DFT results

A C atom (bonded to H, N and C, and to Si of the surface) of intact adsorbed pyrrole on dried a-SiO2 with strained, exposed Si atoms and 1.4 free OH groups per nm² (adsorption density 0.69 nm⁻²) was studied in HSE06 ΔSCF on r2SCAN+rVV10 geometries (remark: not checked against measurements; one small patch, and a learned potential made the glass; the surface is metastable, as it has a lower form), where its core-level C 1s binding-energy shift (relative to C bonded to H, N and C in gaseous pyrrole) equals 1.34 eV.